Crystal, Space group, Method, Calculated bandgap energy [eV]
CdZn2Te3, P3m1, HSE06@PBE, 1.46
orthorhombic ordered Sn0.5Ge0.5O2, Cmmm, HSE06+D3(BJ), 2.84